Simulation summary

HgBe2Te3 (space group Cc), temperature: 300; Boltzmann equation in PBEsol; average phonon thermal conductivity at 300 K from Boltzmann transport with the PBEsol functional: 3.80 W m⁻¹ K⁻¹; smallest principal value of the PBEsol BTE lattice thermal conductivity tensor at 300 K: 3.53 W m⁻¹ K⁻¹; ratio of κph in the most conductive direction to that in the least conductive (300 K, Boltzmann equation, PBEsol): 1.15; average phonon linewidth-to-frequency ratio at 300 K from the Boltzmann transport equation with PBEsol: 1.10 %; interband tunnelling share of κ_lat at 300 K (Boltzmann equation, PBEsol functional): 2.31 %
ZnGeAsP (space group Cc), temperature: 600, bands: hse06, carriers: electrons, doping: 19; AMSET without the carriers' screening of phonons (r²SCAN's bands fitted to HSE06's, with spin-orbit coupling); intrinsic electron–polar-phonon scattering rate at 600 K: 15.3 per ps; S (AMSET, ne = 10¹⁹ cm⁻³, T = 600 K): -346 uV/K
Ca2YbO3 (space group P-3m1), (0001) surface; r²SCAN; surface energy per unit area: 1.85 J m⁻²
MgCdSe2 (space group Pna2_1); r²SCAN+rVV10; theoretical smallest valence-to-conduction band separation at the same k-point: 2.17 eV
Zr6NiBi2 (space group P-62m); r²SCAN; net spin moment: 0.00 μ_B/atom
Bi2SnSe4 (space group R3m); r²SCAN+rVV10; formation energy from the elements: -0.42 eV/atom
ferrocolumbite (FeNb2O6); r²SCAN+U (remark: the magnetic order is undecided); highest magnetic moment on any atom: 3.48 Bohr magnetons; saturation magnetization: 0.00 T; lowest energy among non-FM spin configurations, referenced to FM: 0.0 meV per magnetic atom; vs measured: ordered moment 3.87 μB (for Fe, 4.2 K)
TaCo3Ga2 (space group P-3m1); r²SCAN; hyperbolic bandwidth: 0.00 eV; chroma: 1; L*: 75.2; CIELAB red–green component: 1; b*: -1; minimum principal-axis plasma energy ħω_p,min: 2.06 eV
Al2Te4O11 (space group P2_1/c); r²SCANh, of the electrons alone, at long wavelengths; birefringence magnitude: 0.040; RI: 1.925
SrRh2As2 (space group I4/mmm), (105) surface; r²SCAN; WF: 3.27 eV
CaO2 (space group I4/mmm); DD-RSH-CAM; theoretical excess of the smallest direct bandgap over the fundamental bandgap at the DD-RSH-CAM level: 0.00 eV
InPaO4 (space group I4_1/amd); r²SCAN; r2SCAN high-frequency relative permittivity: 5.37
Bi3VO7 (space group P-1); r²SCAN; r2SCAN high-frequency relative permittivity: 5.35
ZrPdGe (space group Pnma); r²SCAN; density: 8.73 g/cm^3; decomposition energy (negative if stable): -150 meV per atom; atomisation energy per atom: 5.51 eV/atom; electronic DOS g(EF): 0.06 per eV per atom
Cd(NH2)I (space group Pnma); r²SCAN+D4; volume per atom: 20.2 A^3/atom
CsYCdSe3 (space group Cmcm), (110) face; r²SCAN+rVV10; surface energy per unit area: 0.54 J m⁻²
Cu3VO6 (space group Cmc2_1); Boltzmann equation in r²SCAN+U; off-diagonal share of the phonon thermal conductivity at 300 K in an r2SCAN+U BTE calculation: 33.00 %; r2SCAN+U BTE mode-averaged phonon linewidth normalized by frequency at 300 K: 7.00 %
ZnIn4P4S (space group R3m); HSE; theoretical smallest valence-to-conduction band separation at the same k-point: 1.38 eV; theoretical band gap in the presence of spin-orbit coupling: 1.33 eV
BiZrRuO6 (space group P312); r²SCAN; density: 6.79 g/cm^3; decomposition energy (negative if stable): 66 meV per atom; atomisation energy per atom: 5.44 eV/atom
β-Zr (space group Im-3m); r²SCAN, with independent particles; extinction coefficient κ of the film at a wavelength of 193 nm: 1.98; 193 nm refractive index (RI) of the film: 0.76
Ba4Y2Fe2O11 (space group Pmc2_1); r²SCAN+U with the gap of HSE06, with independent particles; extinction coefficient κ of the film at a wavelength of 248 nm: 0.80; 248 nm refractive index (RI) of the film: 2.25
Pt2In3 (space group P-3m1); r²SCAN+rVV10; shear modulus: 49 GPa; E: 131 GPa
orthorhombic CaTiO3; HSE; net spin moment: 0.00 μ_B/atom
LaGaO3 (space group Pm-3m); HSE; net spin moment: 0.00 μ_B/atom